{"compound": "yttrium carbodiimide", "space_group": "R-3c", "system": "native nitrogen interstitial, Δμ from equilibrium with the host's decomposition products", "method": "r²SCAN with HSE06 band edges", "remark": "further charges may be stable", "formation energy with the Fermi level at midgap [eV]": 3.45}
{"compound": "CaO3Sr2", "space_group": "P-3m1", "system": "native oxygen interstitial", "method": "r²SCAN with HSE06 band edges", "full width at half maximum of the emission band at 300 K for hole capture at charge -2 [eV]": 0.65}
{"compound": "zirconium trisulfide", "space_group": "Cmcm", "system": "interstitial hydrogen atom", "method": "r²SCAN+rVV10 with HSE06 band edges", "remark": "further charges may be stable", "trap level Et − Ev (1-/1+) [eV]": 1.04, "trap depth Ec − Et (1-/1+) [eV]": 0.79}
{"compound": "AgBaO9P3", "space_group": "P212121", "system": "fluorine atom occupying an oxygen lattice site, site at 0.12 0.8 0.89, multiplicity 4, Wyckoff letter a", "method": "DFT-HSE06", "trap level Et − Ev (1-/1+) [eV]": 2.76, "trap depth Ec − Et (1-/1+) [eV]": 2.37}
{"compound": "As2O6Sr(10-10) slab", "space_group": "P-31m", "system": "terminated by a half layer of SrO2, with As beneath", "method": "DFT-r2SCAN", "surface energy per unit area [J/m^2]": 1.0}
{"compound": "AgAlSe4Si", "space_group": "I-4", "system": "small electron polaron", "method": "r²SCAN+rVV10", "remark": "no self-trapped carrier was found", "polaron binding energy [eV]": 0.00}
{"compound": "O16P5V2(011) slab", "space_group": "P2/c", "system": "O-terminated, with O (out of PO), O, P (out of PO) and PO beneath", "method": "DFT-r2SCAN", "surface relaxation Δz of the outer O atoms (relative to the slab center, outward positive) [angstrom]": 0.06}
{"compound": "titanite-type CaGe2O5", "space_group": "C2/c", "system": "oxygen-site vacancy, crystallographic site 4e at (0, 0.07, 0.25), synthesis conditions most favoring the defect", "method": "r²SCAN with HSE06 band edges", "remark": "further charges may be stable", "formation energy with the Fermi level at midgap [eV]": 0.64}